DFT results

DFT-PBEsol run on L12 PtCu3, ε_[001] = -1.2%, uniaxial (remark: doubtful) finished: resistivity from phonons at 300 K (in the basal plane) = 3.493 μΩ cm, resistivity from phonons at 300 K (along c) = 3.370 μΩ cm, electron-phonon coupling constant λ = 0.143, electrons' mean free path at 300 K = 28.48 nm; vs lab value: unstrained PtCu3 (Pm-3m): resistivity 2.7 μΩ cm (298 K, ordered, phonon part only); unstrained PtCu3 (ordered L1_2, Pm-3m): resistivity 2.7 μΩ cm (298 K, phonon part only, residual resistivity subtracted)